Simulation summary

DFT-PBEsol predicts that Mn substituting for Ag in AgInSe2 in R-3m (1 in 7) has an a-axis lattice constant of 3.942 Å, a c lattice constant of 19.28 Å, a mean dopant–neighbour distance over the 6 closest atoms of 2.690 Å and a relative change in mean atomic volume of -0.201 %.

DFT-PBEsol gives a film with its surfaces parallel to the (010) planes of MnIr5 (around 11 Å in thickness) an a-axis lattice constant of 3.795 Å, a lattice parameter b of 3.797 Å, a mean nearest-neighbour (NN) spacing of 2.601 Å and a geometric thickness (center to center of the outermost atoms) of 9.236 Å.

DFT-HSE06 predicts that substitutional Se on the Cl site in trigonal CsMgTlCl6 in P312, #149 (substitution level 1/18) has an a-axis lattice constant of 6.676 Å, a c lattice constant of 7.900 Å, a mean dopant–neighbour distance over the 2 closest atoms of 2.713 Å and a relative change in mean atomic volume of 1.460 %.

DFT-r2SCAN gives orthorhombic Nb3MoRu2 in Cmmm, #65 an a-axis lattice constant of 4.480 Å, a lattice parameter b of 13.48 Å, a c lattice constant of 3.187 Å, a mass density of 9.954 g/cc, a mean nearest-neighbour (NN) spacing of 2.736 Å and a closest atom–atom distance of 2.723 Å.

DFT-r2SCAN predicts that substitutional I on the Se site in rhombohedral AgCu8Se6 in R-3, #148 (substitution level 1/12) (remark: doubtful: the cells may differ in a second way, such as a distortion that only some of them made, so their differences needn't come from the stated change) has an a-axis lattice constant of 6.838 Å, a c lattice constant of 21.16 Å, a mean dopant–neighbour distance over the 6 closest atoms of 2.955 Å and a relative change in mean atomic volume of 3.796 %.

DFT-r2SCAN gives substitutional Si on the P site (site 5 of 6) in orthorhombic ordered Ga0.375Al0.625P in Amm2, #38 (substitution level 1/16) an a-axis lattice constant of 3.855 Å, a lattice parameter b of 7.727 Å, a c lattice constant of 22.11 Å, a mean dopant–neighbour distance over the 4 closest atoms of 2.404 Å and a relative change in mean atomic volume of 0.600 %.

DFT-r2SCAN gives monoclinic La2Ru2Al in C2/c, #15 an a-axis lattice constant of 10.21 Å, a lattice parameter b of 5.955 Å, a c lattice constant of 7.850 Å, a mass density of 7.563 g/cc, a mean nearest-neighbour (NN) spacing of 2.587 Å and a lattice parameter β (conventional cell) of 111.1 deg.

DFT-r2SCAN gives hexagonal VPt3 in P6_3/mmc, #194 an a-axis lattice constant of 5.504 Å and a c lattice constant of 4.491 Å.

DFT-PBEsol gives rhombohedral InBiSe2 in R-3m, #166 an a-axis lattice constant of 4.228 Å, a c lattice constant of 21.16 Å, a mass density of 7.329 g/cc, a mean nearest-neighbour (NN) spacing of 2.990 Å and a closest atom–atom distance of 2.969 Å.

DFT-r2SCAN gives Y substituting for La in LaZnAl in P4/nmm (25% Y) an a-axis lattice constant of 4.258 Å, a mean dopant–neighbour distance over the 9 closest atoms of 3.168 Å and a relative change in mean atomic volume of -3.498 %.

DFT-r2SCAN predicts that substitutional Sb on the Zn site (site 1 of 2) in rhombohedral CdZn2S3 in R3m, #160 (substitution level 1/8) has an a-axis lattice constant of 3.979 Å, a c lattice constant of 29.54 Å, a mean dopant–neighbour distance over the 4 closest atoms of 2.728 Å and a relative change in mean atomic volume of 5.095 %.

DFT-r2SCAN predicts that cubic Nb3Se in Pm-3n, #223 has an a-axis lattice constant of 5.141 Å, a mass density of 8.743 g/cc, a mean nearest-neighbour (NN) spacing of 2.646 Å and an average nearest-neighbor distance around Se (CN = 12) of 2.874 Å.